aluminum orthoniobate [No. 13]; HISS (remark: doubtful); hole eff. mass (directional harmonic avg.) 1.177 m0
AlZnMgCuS4 [No. 82]; optB88-vdW; electron effective mass m* 0.21 m0
InNiRhZr [No. 216]; r2SCAN; a 6.391 Å; density 9.356 g/cm3; average nearest-neighbor distance 2.767 Å
Zn2CuY3 [No. 164], constrained to the Y3AuZn2 lattice; SOGGA; density of states N(E) averaged over approximately E_F ± 0.2 eV 1.032 states/eV per atom
NiCuV6 [No. 200]; r2SCAN; density 7.040 g/cm3; average nearest-neighbor distance 2.377 Å; a 4.656 Å; mean bond length between the Cu site and its 12 nearest neighbours 2.609 Å
AlCu2BSe4 [No. 82]; GW (G₀W₀@r2SCAN); calculated band gap E_g 2.28 eV
In4Te3S [No. 6]; PBEsol; incompressibility 30 GPa
CaPbTe2 [R-3m]; rMS-RPBEl; hole eff. mass (directional harmonic avg.) 0.322 m0
Pb5Se4Te [No. 166], +1% (0001) biaxial strain; SevenNet-0 (machine-learned potential); lowest optical-branch frequency at the BZ center (negative for an imaginary mode) 24.22 cm⁻¹
Ga2Sc2InYN6 [No. 8]; HSE06; enthalpy of formation -0.93 eV/atom
CaIrCu [Imma]; v2-sregTM; density of states N(E) averaged over approximately E_F ± 0.2 eV 0.796 states/eV per atom
GaBrI2 [No. 8]; PET-OMAD-S+D3(BJ) (machine-learned potential); G_H 7.72 GPa; aggregate Young's modulus Y (VRH) 19.55 GPa; polycrystalline Poisson's ratio ν (Hill average) 0.266